DFT results

In4TeSeS2 [P3m1, no. 156] / r2SCAN+D3(BJ)-ATM / bulk modulus: 26 GPa
Hf2N2S [P63/mmc], (11-20) surface, 5.4 Å film / PET-OMAD-S (machine-learned potential) / surface energy: 1.61 J/m2
half-Heusler LiInSn [F-43m], Ge substituting for In, 1 in 8 / PET-OMAD-S (machine-learned potential) / substitution energy: 0.65 eV
CuPt-ordered GaAlAs2 [R3m], Sn substituting for Al, 1 in 7 / PBEsol / lattice constant a: 4.041 Å / lattice constant c: 19.79 Å / mean distance from the doped site to its 4 nearest neighbours: 2.632 Å / change in volume per atom: 2.464 %
Nb5Te4 [I4/m, no. 87], (001)-oriented surface, 3.6 Å thin film / PBEsol / density of states within about 0.2 eV of the Fermi level: 0.765 states/eV per atom
ordered SnSe1.75S0.25 [R3m, no. 160] / PBE / mean electron effective mass: 0.35 m_e
Ti2CoAl3 [Pmm2], Ga substituting for Al (site 5 of 6), 8.33% Ga / PBEsol (remark: doubtful: differences from other cells or methods may come from unequal k-meshes, smearings or other settings) / net spin moment of the cell: 1.426 μB / largest spin moment on one atom: 0.555 μB
BeZnTa6Ga2 [Amm2, no. 38] / PBE (remark: doubtful: it includes the strain energy of another functional's geometry) / formation energy: -0.15 eV/atom
In2GaAl3P3As3 [Cm, no. 8], (010)-oriented surface, 18.2 Å thin film / WC / electron affinity: 4.01 eV
ordered In0.5Ga0.5Te [R-3m, no. 166], V_In^{0}, 28-site supercell, all Δμ = 0 relative to the elemental phases / PBEsol+D3(BJ) (remark: doubtful: it includes the strain energy of another functional's geometry) / formation energy: 0.59 eV
CdSiNSb [P3m1, no. 156], (11-20)-oriented surface, 5.9 Å thin film / r2SCAN / electron affinity: 4.07 eV
Bi3SbS3Te3 [Pm] / PBE+D3 / calculated smallest direct gap: 0.391 eV
K2Na3CuSb2 [R3m, no. 160] / PBEsol / volume: 29.2 Å³/atom
BaSrRu2O6 [Amm2, no. 38] / HSE06 / largest spin moment on one atom: 1.169 μB
Hf4CN3 [R-3m], (11-20) surface, 6.4 Å film / r2SCAN / work function: 3.42 eV
HfWC [P3m1], (11-20) surface, 7.8 Å film / SevenNet-l3i5 (machine-learned potential) / surface energy: 2.92 J/m2
ordered Ta0.25Nb0.75P [C2, no. 5] / PET-MAD-S 1.6 (machine-learned potential) / formation energy: -1.08 eV/atom
diamond-cubic germanium, (001)-oriented surface, slab thickness 4.3 Å, H-passivated / revPBE+D3(BJ) (remark: doubtful: it includes the strain energy of another functional's geometry) / surface energy relative to the bulk and H2 molecules: 0.937 J/m²
Ti4N4Cl3Br [Fmm2, no. 42], 2D slab, layer count 2 / PBE0 (remark: doubtful) / ionization energy: 7.55 eV
NbMoCo4 [F-43m, no. 216] / vdW-DF-cx / density of states within about 0.4 eV of the Fermi level: 1.655 states/eV per atom
rubidium chloride (RbCl) [R-3m, no. 166], Se_Cl, doped at 1 in 16, biaxially strained by +1% in the (111) plane / PBE+D3(BJ) / net spin moment of the cell: 1 μB / largest spin moment on one atom: 0.916 μB
WMoGeSi3 [P4mm], neutral Ge-on-Mo antisite, 24-atom cell / PBE / density of states within about 0.4 eV of the Fermi level: 0.308 states/eV per atom
Li2TaNbO6 [R3, no. 146], Li_Ta^{0}, 40-site supercell, all Δμ = 0 relative to the elemental phases / PBEsol / formation energy: 12.99 eV
titanium aluminide (TiAl) [P-6m2, no. 187], V_Al^{0}, 36-site supercell, μ_Ti at the Ti-rich limit / PET-OMat-S (machine-learned potential) / formation energy: 1.94 eV